Computed values

Task: estimate the TASK result for carbon substituting for oxygen near the interface of amorphous Al2O3 on amorphous InGaZn4O7 (0.3 Å into the a-Al2O3 from interface 1) (remark: one site in one model; includes a wider rearrangement of the stack; its depth differs with its charge; the same calculation in HSE06 missed its lab check).
Answer: thermodynamic transition level ε(+6/+4) relative to the valence band maximum of amorphous InGaZn4O7 0.96 eV

Q: What does hybrid DFT (HSE06) give for N_O-H complex near the a-HfO2/a-InGaZn4O7 interface (6.7 Å into the a-InGaZn4O7 from interface 1) (remark: one site in one model; a metastable level; the glass itself may hold the carrier; the passivant doesn't stay bonded at the defect; includes a wider rearrangement of the stack; an unsure charge correction; its depth differs with its charge; this method missed its lab check)?
A: The thermodynamic transition level ε(+6/+5) relative to the valence band maximum of amorphous InGaZn4O7 is 2.23 eV.